* GaAlSe₃ in #8: PBEsol calculated E_g 0.69 eV